When Bi substituting for Se (site 5 of 5) in Hg3Zn3Se5Te [P3m1] (20% Bi) is calculated with r2SCAN, the lattice constant a is 4.189 Å, the length of lattice vector c is 21.98 Å, the mean dopant-site bond length (CN = 4) is 2.885 Å and the relative variation of the volume per atom is 3.121 %.

When monoclinic MoNb₃S₈ [Cm] is calculated with PBE+D3(BJ), the lattice constant a is 11.88 Å, the lattice parameter b is 3.264 Å, the length of lattice vector c is 11.32 Å, the crystallographic density Dx is 4.836 g/cc, the average nearest-neighbor distance ⟨dNN⟩ is 2.435 Å and the angle β between the conventional lattice vectors a and c is 99.06 degrees.

We ran r2SCAN+D3(BJ) on monoclinic GaIn₃Se₃S [Pm] and found that its lattice constant a is 6.780 Å, its lattice parameter b is 3.913 Å, its length of lattice vector c is 8.562 Å, its crystallographic density Dx is 5.176 g/cc, its average nearest-neighbor distance ⟨dNN⟩ is 2.521 Å and its angle β between the conventional lattice vectors a and c is 105.2 degrees.

We ran PBEsol on C(N) (next to 2 Hf and 4 Ti) in triclinic Ti₅HfN₆ [P1̄] (on 1 of 12 sublattice sites) and found that its lattice constant a is 3.023 Å, its lattice parameter b is 5.229 Å, its length of lattice vector c is 7.984 Å, its mean dopant-site bond length (CN = 6) is 2.137 Å and its relative variation of the volume per atom is 0.558 %.

When cubic CuAu₃ [Pm3̄m] is calculated with r2SCAN, the lattice constant a is 4.014 Å. Experiment gives it a = 3.98 Å (cubic, ordered).

When trigonal Al₃As₂Sb [P3m1] is calculated with r2SCAN, the lattice constant a is 4.131 Å and the length of lattice vector c is 10.14 Å.

We ran PBE on orthorhombic Al₂B₃N₄P [Imm2] and found that its lattice constant a is 2.909 Å, its lattice parameter b is 2.916 Å and its length of lattice vector c is 21.02 Å.

When Ge(B) (site 1 of 2) in hexagonal BN [P6̄m2] (on 1 of 18 sublattice sites) is calculated with r2SCAN+rVV10, the lattice constant a is 2.521 Å, the length of lattice vector c is 6.934 Å, the mean dopant-site bond length (CN = 3) is 1.797 Å and the relative variation of the volume per atom is 9.046 %.